DFT results

## WGeSi (I4mm), (100) surface, 9.9 Å film
LDA results
work function: 4.83 eV

## Li$_5$Al$_4$ (P-3m1), (10-10) slab, 3.8 Å thick layer
PBEsol results
work function: 2.47 eV